Simulation summary

Calculations on Al11 Mn1 Y1 (C2/m, No. 12) with DFT-r2SCAN yield an elastic stiffness C46 of -5.2 GPa.
Calculations on La1 Pd1 Sb1 (P63/mmc, No. 194) with r²SCAN+rVV10 yield an average Bader volume per La atom of 22.5 Å³, an average Bader volume per Pd atom of 23.6 Å³ and an average Bader volume per Sb atom of 29.5 Å³.
With DFT-r2SCAN, we obtain for La3 Ni8 Zn1 (R3m, No. 160) a n(Zn 3d) per atom summed over filled states of 9.9 and an occupied Zn 3d band centre relative to E_F of -7.44 eV.
With r²SCAN+rVV10, we obtain for Cd1 Cs2 Rb2 Sb2 (R-3m, No. 166) a magnitude of C_Q(Sb) of 209 MHz and a max. NQR freq. (Sb) of 62.7 MHz.
With DFT-r2SCAN, we obtain for Mn4 Zn5 (I4/mmm, No. 139) an electric field gradient V_zz at Mn of 1.47 ×10²¹ V/m², a manganese electric field gradient (EFG) asymmetry parameter of 0.37, a magnitude of C_Q(Mn) of 11.8 MHz and a max. NQR freq. (Mn) of 3.44 MHz.
Calculations on K4 Np3 S8 (R-3m, No. 166) with r²SCAN+rVV10 yield an n-type DOS effective mass of 19 m0, a CB effective density of states at room temperature of 2.1e+21 per cm³, an energy separation to the next conduction band of the same spin of 0.01 eV, an effective mass of holes of 10 m0, a m*_DOS,h of 5.7 m0 and a hole effective density of states (Nv) at room temperature of 3.4e+20 per cm³.
Calculations on Ga4 Rh5 Sr2 (Fmmm, No. 69) with DFT-r2SCAN yield a magnitude of C_Q(Ga) of 39.7 MHz and a max. NQR freq. (Ga) of 21.6 MHz.
With r²SCAN shifted to the HSE06 gap+SOC, we obtain for SrBi4Si3O13 (P63) a RI at 589 nm (polarization ⊥ c) of 2.16 and a n_c(589 nm) of 2.09.